DFT results

LDA run on Pca2₁ Hf0.5Zr0.5O2 with 3.12% Gd on cation sites and 1.56% F on anion sites, σ = 0, Zr16Hf15GdO63F SQS (one configuration), homogeneous P reversal through P4_2/nmc (remark: the same calculation in r2SCAN+rVV10 missed its lab check; real films switch at far lower fields) finished: homogeneous-switching coercive field from the path's steepest slope, forward = 12.7 MV/cm, intrinsic switching field from the maximum slope of the energy path, backward = 13.5 MV/cm
r²SCAN run on polar orthorhombic HfO2 (space group 29) with cation-site Ba at 3.12% and compensating O vacancies on 1.56% of the O sublattice, uniform cation-plane-crossing switching path through Pbcm (oxygen crosses), (001) film, ε_biax = +2%, one quasirandom Hf31BaO63 cell (remark: the same calculation in r2SCAN+rVV10 missed its lab check; real films switch at far lower fields) finished: homogeneous-switching coercive field from the path's steepest slope, forward = 19.2 MV/cm, intrinsic switching field from the maximum slope of the energy path, backward = 18.2 MV/cm
GGA-PBEsol run on polar orthorhombic (Pca21) HfO2 with Zr on 50% of the cation sites, with the dopants filling adjacent cation planes in turn, normal to the polar phase's a axis, stress-free, Hf16Zr16O64 cell, uniform polarization reversal with the polar and spacer layers swapping roles (remark: the same calculation in r2SCAN+rVV10 missed its lab check; another path to the same state is lower; real films switch at far lower fields) finished: homogeneous-switching coercive field from the path's steepest slope, forward = 16.9 MV/cm, intrinsic switching field from the maximum slope of the energy path, backward = 17.0 MV/cm
r2SCAN+rVV10 run on wurtzite AlN with Ca on 4.17% of the cation sites and Zr on 4.17% of the cation sites, stress-free, one quasi-random Al44Ca2Zr2N48 cell, uniform polarization reversal through the layered hexagonal structure (remark: this method missed its lab check; real films switch at far lower fields) finished: homogeneous-switching coercive field from the path's steepest slope, forward = 27.1 MV/cm, intrinsic switching field from the maximum slope of the energy path, backward = 27.0 MV/cm
r²SCAN run on polar orthorhombic HfO2 (space group 29) with cation-site Dy at 6.25% and compensating O vacancies on 1.56% of the O sublattice, σ = 0, Hf30Dy2O63 SQS (one configuration), homogeneous P reversal through Pbcm, O anions traversing the metal planes (remark: the same calculation in r2SCAN+rVV10 missed its lab check; real films switch at far lower fields) finished: homogeneous-switching coercive field from the path's steepest slope, forward = 19.3 MV/cm, intrinsic switching field from the maximum slope of the energy path, backward = 19.0 MV/cm
r²SCAN run on wurtzite AlN doped with 16.7% Sc on the cation sites, (0001) epitaxial film, biaxial strain of +1%, alloy modelled by one Al40Sc8N48 SQS, spatially uniform P reversal passing through hexagonal BN-like layers (remark: the same calculation in r2SCAN+rVV10 missed its lab check; real films switch at far lower fields) finished: homogeneous-switching coercive field from the path's steepest slope, forward = 26.7 MV/cm, intrinsic switching field from the maximum slope of the energy path, backward = 26.9 MV/cm
GGA-PBEsol run on Si-substituted Pca2₁ HfO2, 6.25% of cation sites, (111) film with ε_xx = ε_yy = +1% in the film plane, one Hf30Si2O64 SQS supercell, all polar units switched together via the tetragonal phase (remark: the same calculation in r2SCAN+rVV10 missed its lab check; the tetragonal structure is distorted; real films switch at far lower fields) finished: homogeneous-switching coercive field from the path's steepest slope, forward = 31.6 MV/cm, intrinsic switching field from the maximum slope of the energy path, backward = 10.4 MV/cm
GGA-PBEsol run on Mg-Ta co-doped wurtzite AlN with 8.33% Mg and 4.17% Ta on the cation sites, fully relaxed, one Al42Mg4Ta2N48 SQS, uniform switching through the layered hexagonal (P6_3/mmc) structure (remark: the same calculation in r2SCAN+rVV10 missed its lab check; real films switch at far lower fields) finished: homogeneous-switching coercive field from the path's steepest slope, forward = 20.5 MV/cm, intrinsic switching field from the maximum slope of the energy path, backward = 21.2 MV/cm
r2SCAN+rVV10 run on polar orthorhombic ZrO2 (space group 29) with cation-site Sr at 3.12% and compensating O vacancies on 1.56% of the O sublattice, uniform cation-plane-crossing switching path through Pbcm (oxygen crosses), (001) film, ε_biax = +2%, one quasirandom Zr31SrO63 cell (remark: this method missed its lab check; real films switch at far lower fields) finished: homogeneous-switching coercive field from the path's steepest slope, forward = 14.1 MV/cm, intrinsic switching field from the maximum slope of the energy path, backward = 14.1 MV/cm
r2SCAN+rVV10 run on polar orthorhombic Hf0.5Zr0.5O2 (space group 29) with cation-site Pb at 3.12% and compensating O vacancies on 1.56% of the O sublattice, σ = 0, Zr16Hf15PbO63 SQS (one configuration), homogeneous P reversal through Pbcm, O anions traversing the metal planes (remark: this method missed its lab check; real films switch at far lower fields) finished: homogeneous-switching coercive field from the path's steepest slope, forward = 14.9 MV/cm, intrinsic switching field from the maximum slope of the energy path, backward = 14.8 MV/cm
r²SCAN run on wurtzite AlN with Sc on 8.33% of the cation sites, (0001) film at +1% biaxial strain, one quasi-random Al44Sc4N48 cell, uniform polarization reversal through the layered hexagonal structure (remark: the same calculation in r2SCAN+rVV10 missed its lab check; real films switch at far lower fields) finished: homogeneous-switching coercive field from the path's steepest slope, forward = 31.0 MV/cm, intrinsic switching field from the maximum slope of the energy path, backward = 31.0 MV/cm
r²SCAN run on polar orthorhombic (Pca21) ZrO2 with Y on 12.5% of the cation sites, Ti on 6.25% of the cation sites and compensating vacancies on 3.12% of the O sites, stress-free, one quasi-random Zr26Y4Ti2O62 cell, uniform polarization reversal with oxygen crossing the cation planes, through Pbcm (remark: the same calculation in r2SCAN+rVV10 missed its lab check; the polar phase is strongly distorted; real films switch at far lower fields) finished: homogeneous-switching coercive field from the path's steepest slope, forward = 15.3 MV/cm, intrinsic switching field from the maximum slope of the energy path, backward = 20.6 MV/cm
GGA-PBEsol run on orthorhombic Pca2_1 Hf0.5Zr0.5O2 with Gd and Ti on 6.25% and 3.12% of the cation sites and compensating V_O on 1.56% of the O sites, σ = 0, Zr15Hf14Gd2TiO63 SQS (one configuration), homogeneous P reversal through P4_2/nmc (remark: the same calculation in r2SCAN+rVV10 missed its lab check; real films switch at far lower fields) finished: homogeneous-switching coercive field from the path's steepest slope, forward = 9.0 MV/cm, intrinsic switching field from the maximum slope of the energy path, backward = 9.7 MV/cm
LDA run on o-Hf0.5Zr0.5O2 (Pca2₁, polar), (001)-oriented film at -3% epitaxial strain, biaxial, one Hf16Zr16O64 special quasirandom structure, uniform switching in which polar layers become spacers and vice versa (remark: the same calculation in r2SCAN+rVV10 missed its lab check; real films switch at far lower fields) finished: homogeneous-switching coercive field from the path's steepest slope, forward = 15.5 MV/cm, intrinsic switching field from the maximum slope of the energy path, backward = 15.4 MV/cm
r2SCAN+rVV10 run on polar orthorhombic (Pca21) HfO2 with Ca on 3.12% of the cation sites and compensating vacancies on 1.56% of the O sites, (111) film at -2% biaxial strain, one quasi-random Hf31CaO63 cell, uniform polarization reversal with oxygen crossing the cation planes, through Pbcm (remark: this method missed its lab check; real films switch at far lower fields) finished: homogeneous-switching coercive field from the path's steepest slope, forward = 17.9 MV/cm, intrinsic switching field from the maximum slope of the energy path, backward = 20.6 MV/cm
r2SCAN+rVV10 run on Ga,Ta-codoped polar orthorhombic ZrO2 (Pca2₁) with 3.12% Ga and 3.12% Ta on the cation sites, σ = 0, Zr30GaTaO64 SQS (one configuration), homogeneous P reversal through P4_2/nmc (remark: this method missed its lab check; real films switch at far lower fields) finished: homogeneous-switching coercive field from the path's steepest slope, forward = 7.4 MV/cm, intrinsic switching field from the maximum slope of the energy path, backward = 8.6 MV/cm